Compound	System	Theory	Remark	Result
gaseous InEt3	name: triethylindium	CCSD(T)//ωB97X-D3(BJ)	not checked against measurements	vertical ionization energy 8.39 eV; adiabatic ionization energy 7.48 eV; adiabatic electron affinity 0.39 eV; anion vertical detachment energy 1.06 eV
Cl-covered Si(001)-2×1	reaction SiH4(g) + Cl* → H* + SiH3Cl(g) (exchange with a surface group; the two bonds swap partners) at a surface Ge atom next to Si, 2.36 nm² cell	transition-state theory on RPBE//r2SCAN+rVV10	not checked against measurements; other bonds change too	log10 of the rate of crossing the barrier in s⁻¹ (from the gas at 1 Torr, per free site, 400 °C) -13.0; log10 of the rate of crossing the barrier in s⁻¹ (from the gas at 1 Torr, per free site, 600 °C) -9.3; log10 of the rate of crossing the barrier in s⁻¹ (from the gas at 1 Torr, per free site, 800 °C) -6.9; log10 of the rate of crossing the barrier in s⁻¹ (from the gas at 1 Torr, per free site, 1000 °C) -5.3
alpha-quartz SiO2	F(O)-Mg(Si) complex, charge 0, spin 1/2, about C1 symmetry, nucleus: O with 1 Si at 1.56 Å and 1 Mg at 1.82 Å, 3.16 Å from the atom with the most spin	DD-PBE0 on HSE06 geometries	HSE06, which gave the structure, may spread the hole too far	isotropic ¹⁷O hyperfine coupling a -0.93 MHz; axial ¹⁷O hyperfine coupling b (A∥ = a + 2b) -2.10 MHz; quadrupole coupling eQVzz/h of ¹⁷O -2.72 MHz; net spin on the atom (in its Voronoi cell) 0.010 electrons
Σ3(33-1)/(1 1 13)[1-10] asymmetric tilt GB in diamond cubic Si	-	DFT-PBEsol	not checked against measurements; may not be converged	work of separation 2.56 J/m²
aqueous conversion of [Zr(C2H4NO2)2(OH)2(H2O)] (capped octahedral, singlet, ligand bound by 2 amine N and 2 carboxyl O) to [Zr(C2H4NO2)(C2H5NO2)(OH)3(H2O)] (octahedral, singlet, ligand bound by 2 carboxyl O, protonated at amine N)	balanced by liquid water; ligand, in any protonation state: glycinate	ωB97M-V/SMD//B3LYP-D4 with no outer waters	not checked against measurements	standard Gibbs energy change at 25 °C 14.1 kJ/mol
gas-phase dissociative electron attachment e⁻ + GeH2(NMe2) → GeH(NMe2) + H⁻	-	r2SCAN-D4//ωB97X-D3(BJ)	not checked against measurements	thermochemical threshold energy at 0 K 1.14 eV
amorphous oxide of Ga and Zn in the atomic ratio 5:1	Zn atom (bonded to 4 O; 2.92 Å from the defect) at an O vacancy holding two H (charge +2; as one H on metal and a hydroxyl; the missing O was bonded to 2 Ga and 2 Zn; nearest metals Ga at 1.8 Å, Zn at 2.2 Å, Ga at 2.3 Å, Zn at 2.5 Å and Ga at 3.2 Å)	DFT-r2SCAN	not checked against measurements; a learned potential made the glass; without the cell's charged background, about 0.2 eV higher per unit of positive charge; with the core hole its sign may differ	initial-state Zn 1s binding-energy shift (relative to its element's mean in the defect-free film) -0.32 eV; initial-state Zn 1s binding-energy shift (relative to the same atom without the defect) 0.16 eV
aqueous cleavage of the Si-O bond of SiF2-O in the ring SiF2O(SiH2O)3 (a cluster model of SiO2) by F⁻	3 further explicit waters, etchant at 1 mol/L, associative path	LC-ωPBE-D3(BJ)/SMD//B3LYP-D4	this method missed its lab check; in ωB97M-V/SMD it lies below a neighboring minimum, so is no barrier from that side	Gibbs energy of the first transition state relative to the separated reactants (Si-F forms, 25 °C) 23.0 kJ/mol